Computed values

At the r2SCAN+rVV10 level, Si-doped tetragonal HfO2 (P42/nmc) with 6.25% of the cation sites substituted (clamped to the polar phase's (001) plane at -2% biaxial strain, in its own lowest orientation, one quasi-random Hf30Si2O64 cell) (remark: the tetragonal cell is distorted, and is tetragonal only on average) shows a mass density of 10.145 g/cm^3 and an effective polar phonon wavenumber of 270 cm^-1.

At the r2SCAN+rVV10 level, O-deficient, Lu-doped monoclinic ZrO2 (P21/c), 6.25% of cation sites holding Lu and 1.56% of O sites empty for charge neutrality (stress-free, one quasi-random Zr30Lu2O63 cell) shows a mass density of 6.026 g/cm^3 and an effective polar phonon wavenumber of 346 cm^-1.

According to r2SCAN+rVV10, titanium-doped Hf0.5Zr0.5O2, monoclinic P21/c polymorph, 6.25% cation-site doping (clamped to the polar phase's (111) plane at +3% biaxial strain, in its own lowest orientation, one quasi-random Hf15Zr15Ti2O64 cell) has a mass density of 7.961 g/cm^3 and an effective polar phonon wavenumber of 327 cm^-1.

According to r2SCAN+rVV10, yttrium-doped tetragonal Hf0.25Zr0.75O2 (space group P42/nmc) with Y on 12.5% of its cation sites and compensating vacancies on 3.12% of its O sites (stress-free, one quasi-random Zr21Hf7Y4O62 cell) (remark: the tetragonal cell is distorted, and is tetragonal only on average) has a mass density of 6.935 g/cm^3 and an effective polar phonon wavenumber of 246 cm^-1.

At the r2SCAN+rVV10 level, wurtzite AlN with substitutional Ca (2.08% of cations) and substitutional O (2.08% of anions) (stress-free, one quasi-random Al47CaN47O cell) shows a mass density of 3.273 g/cm^3, an effective polar-mode frequency perpendicular to the c-axis of 670 cm^-1 and an ω_eff,∥ of the polar phonons (∥ c) of 607 cm^-1.

At the r2SCAN+rVV10 level, O-deficient, Mg-doped monoclinic ZrO2 (P21/c), 3.12% of cation sites holding Mg and 1.56% of O sites empty for charge neutrality (clamped to the polar phase's (111) plane at +2% biaxial strain, in its own lowest orientation, one quasi-random Zr31MgO63 cell) shows a mass density of 5.905 g/cm^3 and an effective polar phonon wavenumber of 339 cm^-1.

At the r2SCAN+rVV10 level, w-Al0.75Sc0.25N with 6.25% Si and 2.08% compensating vacancies on the cation sublattice ((0001) film at -1% biaxial strain, one quasi-random Al32Sc12Si3N48 cell) shows a mass density of 3.385 g/cm^3, an effective polar-mode frequency perpendicular to the c-axis of 627 cm^-1 and an ω_eff,∥ of the polar phonons (∥ c) of 526 cm^-1.

According to PBEsol, randomly distributed Si_Cu substitutional defects in cubic Cu in Fm-3m (12.0 per 100 lattice sites) has a ρ of 8.61 g/cm^3 and a volume change relative to the perfect crystal with the same number of lattice sites (uncertainty at least 0.5 percentage points) of 1.5 %.

According to r2SCAN+rVV10, polar Pca2₁ HfO2 containing Gd on 6.25% of cation sites together with compensating O-site vacancies on 1.56% of O sites ((111) film at 0% biaxial strain, one quasi-random Hf30Gd2O63 cell) has a mass density of 10.318 g/cm^3 and an effective polar phonon wavenumber of 302 cm^-1.

At the r2SCAN+rVV10 level, germanium-doped Hf0.5Zr0.5O2, monoclinic P21/c polymorph, 9.38% cation-site doping (stress-free, one quasi-random Zr15Hf14Ge3O64 cell) shows a mass density of 7.705 g/cm^3 and an effective polar phonon wavenumber of 341 cm^-1.

At the RPBE on rescaled r2SCAN cells level, amorphous-phase WN (without spin) (remark: not checked against measurements; a learned potential made the glass) shows a mass density of 13.61 g/cm^3.

At the r2SCAN+rVV10 level, polar Pca2₁ ZrO2 containing La on 6.25% of cation sites together with compensating O-site vacancies on 1.56% of O sites ((111) film at -1% biaxial strain, one quasi-random Zr30La2O63 cell) shows a mass density of 6.100 g/cm^3 and an effective polar phonon wavenumber of 298 cm^-1.

According to rev-vdW-DF2, solid Co(C6H10)(C5H5) (C6H10 has SMILES C=C(C)C(=C)C) (molecular crystal, space group P21/c, 4 formula units per primitive cell) has a density of 1.475 g/cm^3, a lattice repeat distance along the unique axis of 7.443 Å and a lowest optical phonon frequency at Γ of 26 cm^-1.

At the r2SCAN+rVV10 level, tetragonal (P42/nmc) HfO2 with Yb on 6.25% of the cation sites and compensating vacancies on 1.56% of the O sites (stress-free, one quasi-random Hf30Yb2O63 cell) shows a mass density of 10.547 g/cm^3 and an effective polar phonon wavenumber of 172 cm^-1.

At the r2SCAN+rVV10 level, w-ZnO with 8.33% Y and 4.17% compensating vacancies on the cation sublattice (stress-free, one quasi-random Zn42Y4O48 cell) shows a mass density of 5.655 g/cm^3.

According to r2SCAN+rVV10, Lu-substituted wurtzite GaN (25% cation-site substitution) (stress-free, one quasi-random Ga36Lu12N48 cell) has a mass density of 7.340 g/cm^3, an effective polar-mode frequency perpendicular to the c-axis of 521 cm^-1 and an ω_eff,∥ of the polar phonons (∥ c) of 462 cm^-1.